Sc₆WBi₂ (No. 189) by DFT-r2SCAN → imaginary part of the dielectric constant due to interband transitions at 0.5 eV 41, imaginary part of the dielectric constant due to interband transitions at 0.75 eV 30, imaginary part of the dielectric constant due to interband transitions at 1 eV 20, imaginary part of the dielectric constant due to interband transitions at 1.25 eV 23, imaginary part of the dielectric constant due to interband transitions at 1.5 eV 24, imaginary part of the dielectric constant due to interband transitions at 2 eV 18
HoAsS (No. 62) by DFT-r2SCAN → imaginary part of the dielectric constant due to interband transitions at 3 eV 6.4, imaginary part of the dielectric constant due to interband transitions at 5 eV 10
Sc₃Cu₂Zn₉ (No. 71) by DFT-r2SCAN → imaginary part of the dielectric constant due to interband transitions at 3 eV 9.5, imaginary part of the dielectric constant due to interband transitions at 5 eV 8.2
Sr₂Mg₃Zn₂ (No. 12) by DFT-r2SCAN → imaginary part of the dielectric constant due to interband transitions at 0.5 eV 78, imaginary part of the dielectric constant due to interband transitions at 0.75 eV 49, imaginary part of the dielectric constant due to interband transitions at 1 eV 34, imaginary part of the dielectric constant due to interband transitions at 1.25 eV 24, imaginary part of the dielectric constant due to interband transitions at 1.5 eV 21, imaginary part of the dielectric constant due to interband transitions at 2 eV 10